First-principles data

Crystal	Space group	System	Theory	Remark	Result	experimental value
WMoN	I41md	(110) surface, 4.5 Å film	PBEsol	-	mean NN distance 1.973 angstrom; extent of the slab's atomic coordinates along the surface normal 3.207 angstrom; closest atom–atom distance 1.929 angstrom	-
corundum-type indium oxide	-	(0001) surface plane, d_slab = 4.9 Å	PBE+D3(BJ)	-	calculated smallest direct gap 1.233 eV	bulk In2O3 (cubic, Ia-3): band gap 2.8 eV
ZrMoN₂	P-6m2	(11-20) surface plane, d_slab = 4.5 Å	PBE	-	vacuum work function 3.51 eV	-
BiSbTe₃	R3m	two-dimensional (2D) nanosheet, 3-layer	LDA	-	E_vac − E_VBM 5.00 eV	-
TiGeSi	Fdd2	(010) surface plane, d_slab = 8.6 Å	RPBE	-	calculated energy gap 0.00 eV	-
TiTaGe₂Si₂	F222	-	LDA	-	a-axis length 4.827 angstrom; b-axis length 8.334 angstrom; c lattice constant 8.670 angstrom; density 8.195 g/cm^3; mean NN distance 2.564 angstrom; closest atom–atom distance 2.552 angstrom	-
ordered AlTe₀.₂₅Se₀.₂₅S₀.₅	P3m1	V_{Al}× center (site 4 of 4), 32 atoms/cell	HSE06	doubtful	net spin magnetic moment per cell 0.000 μ_B; maximum local spin moment 0.000 μ_B	-
RuZr	-	(110) film, about 11 Å thick	PBEsol	-	vacuum work function 4.24 eV	-
ordered WHf₀.₅Ti₀.₅O₄	Pmmm	-	PET-MAD-S 1.6 (machine-learned potential)	-	bulk elastic modulus 245 GPa	-
orthorhombic Ag₃Sn	-	(100) surface plane, d_slab = 4.8 Å	LDA	doubtful	vacuum work function 4.81 eV	-
GeSi9C2	P1	neutral C vacancy (site 1 of 2), 24-atom cell	r2SCAN	-	mean outward relaxation of the nearest neighbours around the defect -0.265 angstrom; greatest distance moved by any host atom 1.814 angstrom	-
dinickel boride (Ni₂B)	I4/mcm	-	vdW-DF2	doubtful: it includes the strain energy of another functional's geometry	enthalpy of formation -0.09 eV/atom	formation enthalpy -63.8 kJ/mol, or -0.22 eV/atom (tetragonal, 298 K)